DFT results

barium tungsten sulfide Ba4W3S7 [Fm-3m], neutral v_S defect, sulfur-rich environment / r2SCAN meta-GGA / energy of formation 4.04 eV